DFT results

crystal  space group  system  functional  remark  result  experiment
MgLa₄OS₆  P6₃mc, hexagonal  neutral vacancy on the S sublattice (V_S) (3-fold site), supercell of 24 atoms  PBE+D3  -  computed widest gap near the Fermi level 1.721 eV; computed gap between filled and empty levels 0.360 eV  -
zinc-blende SiGe  F-43m  (110) surface, 3.9 Å film, hydrogen-capped  MACE-MPA-0 (machine-learned potential)  -  surface energy relative to the bulk and H2 molecules 0.119 J/m²  -
(010)-oriented NiCo₂Fe₃ surface  Cmmm, orthorhombic  11.7-Å-thick slab  RPBE  -  net moment 2.11 μB per atom  -
ordered BaZr₀.₅Ti₀.₅O₃  P4/mmm, tetragonal  -  MACE-MPA-0 (machine-learned potential)  -  volume 14.2 Å³ per atom  -
Sn₂MgSSe₂  P3̄m1, trigonal  neutral vacancy on the S sublattice (V_S), 24-atom supercell, referenced to the pure elements  SevenNet-0 (machine-learned potential)  -  defect formation energy 1.31 eV  -
SrFe2O3  Cmmm  (100) surface, 5.8 Å film  revPBE  -  density of states within about 0.2 eV of the Fermi level 0.584 states/eV per atom; spin polarisation near the Fermi level -96.84 %; largest spin moment on one atom 3.494 μB  -
Al₃Ga₃As₅Sb  P3m1, trigonal  neutral vacancy on the As sublattice (V_As) (site 1 of 5), 36-atom supercell, referenced to the pure elements  PET-OMat-S (machine-learned potential)  -  defect formation energy 2.86 eV  -
ZnSc₂SiO₆  P2₁/c, monoclinic  neutral Si-on-Zn antisite (Si_Zn), 40-atom supercell, referenced to the pure elements  optB88-vdW  doubtful: it includes the strain energy of another functional's geometry  defect formation energy 3.83 eV  -
Co₃Fe₃Mn₂  R3̄m, rhombohedral  -  DFT (PBEsol)  -  density 8.600 g/cm³; mean distance to the nearest neighbour 2.414 Å; lattice constant a 7.933 Å; lattice constant c 4.827 Å; mean distance from Fe to its 8 nearest neighbours 2.424 Å; mean distance from Co to its 8 nearest neighbours 2.424 Å  -
CsSbF6  R-3  (11-20) surface, 11.3 Å film  r2SCAN meta-GGA  -  computed smallest direct gap 6.251 eV  -
ottemannite Sn₂S₃  -  -  DFT (PBE)  -  computed band gap 0.43 eV  band gap = 1.09 eV
ordered ThSi₀.₅Ge₀.₅  -  thin (010)-oriented layer, thickness: approx. 12 Å, indexing: ordered cell, substitution: Zr for outermost Th  r2SCAN meta-GGA  -  computed band gap 0.00 eV  -